- the gas-phase ligand exchange TiCpCl3 + AlH3 → TiHCpCl2 + AlH2Cl: ωB97X-D3(BJ) distance between the newly bonded Ti and H atoms in the first product 1.65 Å, Mayer bond order of the new Ti-H bond in the first product 0.93, Ti Hirshfeld charge (first product) 0.33 e, d(Al–Cl) of the new bond in the second product 2.10 Å, BO_Mayer(Al–Cl) of the new bond in product 2 1.18, Hirshfeld partial charge q(Al) in the second product 0.52 e
- amorphous InGaZnO4 of low density (5.24 g/cm³), O atom (neighbours Zn at 1.93 Å (which has 4 O), Ga at 1.94 Å (3 O), In at 2.23 Å (5 O), In at 2.27 Å (6 O); 3.09 Å from the defect) at an O vacancy holding one H (charge 0; as H on metal; the missing O was bonded to 2 Ga and 1 Zn; nearest metals Ga at 1.8 Å, Ga at 2.0 Å, Zn at 2.3 Å, In at 3.4 Å and In at 3.9 Å): LAK on r2SCAN geometries (remark: not checked against measurements; a learned potential made the glass; it may ionize in a larger cell; this form is never the stable one in HSE06) isotropic ¹⁷O hyperfine constant a_iso -45.5 MHz, smallest-magnitude principal component of the oxygen-17 hyperfine interaction -38.9 MHz, principal value of A(¹⁷O) with the second-largest magnitude -39.0 MHz, principal ¹⁷O HFCC (largest in magnitude) -58.7 MHz
- gas-phase dissociative ionization e⁻ + Nb(NtBu)(OH)2 → Nb(OH)2 + NtBu⁺ (rearranged) + 2 e⁻: r2SCAN-D4//ωB97X-D3(BJ) (remark: not checked against measurements) thermodynamic threshold (T = 0 K) 10.97 eV
- As-doped 4H-SiC (P6₃mc, 1.0×10²¹ cm⁻³, 2.08% of Si sites substituted), neutral impurity under periodic boundary conditions, cubic-like (k) site surrounded by 4 C, site-symmetry group 3m, cell held at the undoped r2SCAN lattice, without spin-orbit coupling: HSE06 on r2SCAN geometries (remark: not checked against measurements; another form is close in energy, and other methods may prefer it) impurity potential seen by electrons 0.00 eV from E_C at a crystal momentum transfer of 1.18 Å⁻¹ (rms matrix element × V_cell) 20 eV Å³
- gas-phase reaction SiF3(OtBu) → SiF3 + OtBu: ωB97M-V//PBE0-D3(BJ) (remark: not checked against measurements) bond dissociation enthalpy at 298 K 536.8 kJ/mol, reaction free energy at 298 K and 1 bar 483 kJ/mol, reaction free energy at 500 K and 1 bar 444 kJ/mol, reaction free energy at 700 K and 1 bar 405 kJ/mol
- am-HfO2 with a surface OH concentration of 6.7 per nm², surface Hf atom (bonded to 6 O, and to P of the adsorbate; 3.3 Å below the adsorbate-free surface's top heavy atom) beside intact adsorbed PH3, adsorption density 0.84 nm⁻²: PBEsol ΔSCF on r2SCAN+rVV10 geometries (remark: its lab check passed, but had no case like this; one small patch, and a learned potential made the glass; less sure for a transition metal in a compound) Hf 4f7/2 relative binding energy (substrate line set to zero) 0.21 eV
- W(110) (clean surface), reaction [C5HF6O2]* + Mo(CO)6 → [C5HF6O2]Mo(CO)5* + CO at a full inhibitor layer of hexafluoroacetylacetone (enol) (bound by Hhfac → C5HO2F6* + ½ H2; 2.0 per nm²), 1.48 nm² periodic slab, gas held at 10 Pa: transition-state theory on r2SCAN+rVV10 (remark: not checked against measurements; from a constrained structure, not a true saddle; the top may be a constrained point on the way into the layer; with estimated vibrations) Arrhenius activation energy referenced to the adsorbed state at 250 °C 0.85 eV, log10 of the attempt frequency for reaction from the adsorbed state in s⁻¹ at 250 °C 13.5, base-10 logarithm of the unimolecular rate constant from the adsorbed state in s⁻¹ at 250 °C 5.3, log10(k_rev/s⁻¹) at 250 °C 5.5, log10 of the reaction probability at 250 °C -6.4
- amorphous SiO2 with 4.1 OH per nm², inhibitor layer of 3-hexyne (bound by hexyne + H* → C6H11*), 1.45 nm² cell: rev-vdW-DF2//r2SCAN+rVV10 (remark: r2SCAN+rVV10 missed its lab check on layers' densities and losses; one patch of a glass that a learned potential made; the slab has a lower form; this layer may not form) reaction energy per molecule for raising the grafting density from 0 to 0.7 nm⁻² -1.61 eV, reaction energy per molecule for raising the grafting density from 0.7 to 1.4 nm⁻² -1.45 eV, reaction energy per molecule for raising the grafting density from 1.4 to 2.1 nm⁻² -1.42 eV, reaction energy per molecule for raising the grafting density from 2.1 to 2.8 nm⁻² -1.32 eV, reaction energy per molecule for raising the grafting density from 2.8 to 3.4 nm⁻² -1.07 eV, reaction energy per molecule for raising the grafting density from 3.4 to 4.1 nm⁻² -0.22 eV
- tetragonal hafnium silicon telluride [P4/nmm, No. 129], r²SCAN geometry: HSE06 + Boltzmann transport with a constant mean free path (remark: the same calculation in r2SCAN missed its lab check; without dispersion, so weakly bound layers or chains may lie too far apart; so anisotropic that a polycrystal's value can lie far from the mean) n_H(295 K) from the magnitude of the mean Hall coefficient 0.973 ×10²² cm⁻³, Hall mobility at 295 K normalized to a 1 nm mean free path 2.24 cm²/(V s)
- zinc-blende indium arsenide [F-43m, No. 216], Zr substituting for In (ZrIn), N_defect = 1e20 cm^-3, charge state +1, free-carrier scattering omitted: r2SCAN + T-matrix and Boltzmann transport (remark: this method missed its lab check on dopants that give free carriers; the defect's scattering is probably a little low; the host's gap nearly or wholly closes in this functional) avg. phonon-defect scattering rate (ΔIFC only, f = 0.5 THz) 0.15 ns⁻¹, avg. phonon-defect scattering rate (ΔIFC only, f = 1 THz) 4.8 ns⁻¹, avg. phonon-defect scattering rate (ΔIFC only, f = 1.5 THz) 32 ns⁻¹, avg. phonon-defect scattering rate (ΔIFC only, f = 2 THz) 36 ns⁻¹
- Ru(0001) with adsorbed CCHCHC(C)CHC: rev-vdW-DF2 net Bader charge of the adsorbate -1.60 e, work-function difference between the surface with and without the adsorbate, one adsorbate per 1.02 nm² -0.42 eV, largest harmonic frequency of the adsorbed species 3051 1/cm
- amorphous In-Ga-Zn oxide (In:Ga:Zn = 1:3:6), O atom (bonded to 2 In, 1 Ga and 1 Zn; 3.32 Å from the defect) at an O vacancy holding one H (charge +1; as H on metal; the missing O was bonded to 1 In, 1 Ga and 1 Zn; nearest metals Ga at 2.0 Å, Zn at 2.3 Å, In at 2.7 Å, Zn at 3.3 Å and Zn at 3.5 Å): HSE06 on r2SCAN geometries (remark: such values missed their lab check; a learned potential made the glass; includes a lasting rearrangement of the glass) ¹⁷O quadrupolar coupling constant C_Q 4.63 MHz
- reaction Ti(CH3CH(CH3)O)* → Ti* + CH3CH(CH3)O* on N/Ti-terminated TiN(100): RPBE//rev-vdW-DF2 activation energy from the adsorbed reactant 1.48 eV
- bare, unpassivated (100) MgO, Cl atom (bonded to B, and to Mg of the surface; one of 3 alike) of intact adsorbed BCl3, adsorption density 0.71 nm⁻²: HSE06 ΔSCF on r2SCAN+rVV10 geometries (remark: not checked against measurements; a bond of the surface opens) Cl 2p3/2 core-level shift (CLS) from the line of Cl bound to B in gas-phase BCl3 -3.17 eV
- Cu [Fm-3m], adsorbed atomic O on the (111) surface, unreconstructed, with the B step (close-packed, with a triangular microfacet), on the vicinal (332) surface with terraces 11.7 Å wide, one O per 7.6 Å of step, with O in the terrace's middle, in an hcp hollow, bonded to 3 Cu of the terrace: PBEsol (remark: converged only to about 0.04 eV) work-function shift Δφ with respect to the clean surface 0.25 eV
- V_O near the a-La2O3/a-SiO2 interface, 0.5 Å into the amorphous La2O3 from interface 1, total charge 0, reaction: the O vacancy + H2 → 2 H on its cations: RPBE (remark: one path at one site in one model; not checked against measurements) initial-state energy on the reaction path, measured from the bare neutral site and isolated H2 0.82 eV, apparent activation energy relative to the separated neutral site and gas-phase H2 0.95 eV, final-state energy relative to the isolated neutral site and gas-phase H2 0.07 eV
- the gas-phase dissociation Rh(OH)2 → Rh(OH) + OH: CCSD(T)//ωB97X-D3(BJ) (remark: not checked against measurements) bond dissociation energy at 0 K 3.39 eV
- SiHBr3 on the Mo/Si-terminated (110) surface of tetragonal MoSi2: detailed balance with unit sticking on r2SCAN+rVV10//rev-vdW-DF2 (remark: the same calculation in rev-vdW-DF2 missed its lab check on binding energies) log10 k_des(200 °C) in s⁻¹ -7.0, log10 k_des(300 °C) in s⁻¹ -2.9, log10 k_des(400 °C) in s⁻¹ 0.0
- Si0.5Ge0.5(100)-(2×1), with one H on each dimer atom, band of the bend of SiH bonded to two Ge and Si (2 modes per cell) at the reacting site before the step Si-H* + MoO2Cl2 → Si-MoO2Cl* + HCl, 1.2 nm² cell: r2SCAN+rVV10 (remark: one random arrangement of the alloy) intensity-weighted mean harmonic frequency 613 1/cm, harmonic vibrational frequency upon H-to-D isotopic substitution 454 1/cm
- gaseous CClBr, name: bromochloromethylene: ωB97M-V//ωB97X-D3(BJ) vertical IP 9.77 eV, adiabatic IP 8.97 eV
- free-standing (101) slab of polar orthorhombic (Pca21) ZrO2 with 8 cation layers, polar c direction, ε_∥ = +1.5% (biaxial), both faces bare: r2SCAN+rVV10 (remark: not checked against measurements; it may have no barrier to the lower form; only metastable) bond length averaged over cation layer 1 counting inward from the face toward which the polarization points 2.080 Å, bond length averaged over cation layer 2 counting inward from the face toward which the polarization points 2.147 Å, bond length averaged over cation layer 3 counting inward from the face toward which the polarization points 2.150 Å, bond length averaged over cation layer 4 counting inward from the face toward which the polarization points 2.139 Å, bond length averaged over cation layer 5 counting inward from the face toward which the polarization points 2.145 Å, bond length averaged over cation layer 6 counting inward from the face toward which the polarization points 2.137 Å
- cleavage of the HfF–NH2 bond in gas-phase HfF(NH2): r2SCAN-D4//ωB97X-D3(BJ) (remark: not checked against measurements; the spin-orbit correction may lower a closed shell slightly too much) bond dissociation energy at 0 K 4.38 eV
- hydroxylated rutile SnO2(110), with 4.7 terminal OH and 4.7 bridging OH per nm², after adsorbing 0.8 HF per nm², surface unit cell of 1.29 nm²: r2SCAN+rVV10 (remark: sensitive to the slab's thickness) initial-state mean Bader charge of the surface oxygen atoms that go on to bond 1 added H -1.24 e, ⟨q_Bader⟩ after modification, surface O coordinated by 1 added H -1.20 e
- amorphous oxide of In and Zn in the atomic ratio 1:3, O atom (bonded to 4 Zn; 3.19 Å from the defect) at interstitial H (charge -1; as a hydroxyl; nearest metals Zn at 2.2 Å, In at 2.4 Å, Zn at 2.5 Å, In at 2.6 Å and Zn at 2.6 Å): r²SCAN (remark: not checked against measurements; a learned potential made the glass; it may ionize in a larger cell; metals trap two of the electrons, and in HSE06 such forms are almost never as stable as charge +1; includes a lasting rearrangement of the glass; without the cell's charged background, about 0.2 eV higher per unit of positive charge; with the core hole its sign may differ) initial-state O 1s core-level binding energy shift relative to the O average in the defect-free film 0.34 eV, initial-state contribution to the O 1s binding energy shift, referenced to the same atom with no defect present 0.02 eV
- O vacancy in a stack of orthorhombic Hf0.5Zr0.5O2 between W(001) electrodes with 6.0 more O per nm², in orthorhombic Hf0.5Zr0.5O2, 6.5 Å from the outermost electrode plane at interface 2, site coordinated by 1 Hf and 2 Zr, 7.5×10¹³ cm⁻²: r²SCAN (remark: one site in one model) charge state at the electrode Fermi level 2 e, electron transfer to the electrode from the defect (QTAIM/Bader), number of electrons 0.80, shortest interatomic distance across the vacancy (Hf–Zr) 3.78 Å
- gas-phase dissociative electron attachment e⁻ + SnH(NMe2) → SnH + NMe2⁻: B2GP-PLYP-D3(BJ)//ωB97X-D3(BJ) (remark: not checked against measurements) thermodynamic threshold (T = 0 K) 2.32 eV
- cubic gallium arsenide [F-43m, No. 216], B solute atom at an Ga lattice site, coherent TB on (111),, rotation twin, q = 0: r2SCAN (VASP) Bader charge of B at the site nearest the fault plane 0.2 e, d_min(B–As) at the site closest to the fault plane 2.170 Å, off-site shift Δr(B) at the site closest to the fault 0.01 Å, net atomic charge of B from Bader analysis, far from the fault 0.2 e, shortest nearest-neighbour distance d(B–As) at a site remote from the fault 2.168 Å, off-site shift Δr(B) at a site remote from the fault 0.00 Å
- rutile-phase TiO2 containing 2 Al in place of Ti and 2 Cl in place of O per 8 formula units, single-domain Cm phase, lowest-energy configuration sampled, clamped at its stress-free lattice, 0 K, parent rutile axes ordered a ≤ b: LDA (remark: the same calculation in r2SCAN+rVV10 missed its lab check; the cell is polar, so this may be a frozen ferroelectric's response; undoped rutile TiO2 comes out much too soft) lowest principal value of the static dielectric constant κ 19.0, middle eigenvalue of the static dielectric tensor 34.1, largest principal component of the total (electronic + ionic) static dielectric tensor 43.2
- hexagonal WRh3 [P6_3/mmc, No. 194]: r²SCAN (remark: not checked against measurements) total Fermi surface area, summed over both spins 30.0 Å⁻², v_F (Fermi-surface average) 4.27 ×10⁵ m/s, density of states at the Fermi level 0.768 states/(eV atom)
- theta-alumina, interstitial H complexed with F substituting for O (H_i–F_O), charge 0, at a 3-fold site of O, C1 symmetry, local vibrational mode: the 3rd highest of 3, a bend or wag of H across its bonds to Al and Al: r²SCAN fractional contribution of the defect's hydrogen atom to the kinetic energy of the mode 0.93
- a-Si3N4 with an areal density of 4.3 per nm² for NH2 and 4.3 per nm² for NH, reaction Mo(CO)6 → MoC6O6(NH2)* (in which the surface's Si-N bond parts, with what it took from the surface in brackets) at a full inhibitor layer of butylamine (bound by BuNH2 → C4H11N*; 1.7 per nm²), less one molecule per cell,, 1.16 nm² periodic slab, gas held at 10 Pa: transition-state theory on HSE06-D3(BJ)//r2SCAN+rVV10 (remark: not checked against measurements; its edge-sharing tetrahedra may be unusually reactive; one patch of a glass that a learned potential made; the slab has a lower form; with estimated vibrations) base-10 logarithm of the unimolecular rate constant from the adsorbed state in s⁻¹ at 250 °C -1.3
- the reaction SiFI2* → SiFI* + I* on Si-terminated TaSi2(10-12): RPBE//rev-vdW-DF2 activation energy from the adsorbed reactant 0.13 eV